At the r²SCAN+rVV10 level, InPa2Se6 (space group C2/m) shows a ΔHf of -1.31 eV per atom.
At the r²SCAN+U+rVV10 level, Tl3Mn2Br2Cl5 (space group I4/mmm) shows a ΔHf of -1.34 eV per atom.
According to r²SCAN+rVV10, Ca5LaTe6 (space group C2/m) has a ΔHf of -1.88 eV per atom.
According to r2SCAN meta-GGA, Mg7Rh (space group R-3m) has a ΔHf of -0.12 eV per atom.
According to r2SCAN meta-GGA, Ta2VFe3 (space group P63/mmc) has a ΔHf of -0.14 eV per atom.
According to r2SCAN meta-GGA, Sn2Si2O7 (space group P-1) has a ΔHf of -2.32 eV per atom.
At the r2SCAN meta-GGA level, YCuIn3 (space group I4mm) shows a ΔHf of -0.35 eV per atom.
According to r2SCAN meta-GGA, Bi6CdNb3O18 (space group P1) has a ΔHf of -1.90 eV per atom.
According to r²SCAN+rVV10, InSb2Se (space group Pm) has a ΔHf of -0.24 eV per atom.
According to r2SCAN meta-GGA, Gd3Ni8Sn4 (space group P6_3mc) has a ΔHf of -0.44 eV per atom.
At the r2SCAN meta-GGA level, MoPd3Pt3 (space group P6_3/m) shows a ΔHf of -0.20 eV per atom.
At the r²SCAN+rVV10 level, C10H9BrN4OS (space group P-1) shows a ΔHf of -0.03 eV per atom.
At the r2SCAN meta-GGA level, Zr2TaMn (space group P4mm) shows a ΔHf of 0.08 eV per atom.
According to r2SCAN meta-GGA, YAlGe (space group I4/mmm) has a ΔHf of -0.69 eV per atom.
At the r2SCAN meta-GGA level, BaRhIn6 (space group P4/mmm) shows a ΔHf of -0.46 eV per atom.
According to r2SCAN meta-GGA, Mg4Pd2InGa (space group P-6m2) has a ΔHf of -0.46 eV per atom.
According to r2SCAN meta-GGA, Nb2Ni7 (space group C2/m) has a ΔHf of -0.24 eV per atom.
At the r2SCAN meta-GGA level, MgCoP (space group Pnma) shows a ΔHf of -0.57 eV per atom.
According to r2SCAN meta-GGA, SrCaNi4Ge2 (space group P-6m2) has a ΔHf of -0.43 eV per atom.
According to r2SCAN meta-GGA, KRhF4 (space group C2/c) has a ΔHf of -2.27 eV per atom.
According to r2SCAN meta-GGA, Ba(OCN)I (space group Pnma) has a ΔHf of -1.54 eV per atom.
According to r2SCAN meta-GGA, Ca3Zn2 (space group Immm) has a ΔHf of -0.18 eV per atom.
According to r2SCAN meta-GGA, VAsO4 (space group Pnna) has a ΔHf of -1.93 eV per atom.
At the r²SCAN+rVV10 level, CsAgCaBr4 (space group P2_1/m) shows a ΔHf of -1.68 eV per atom.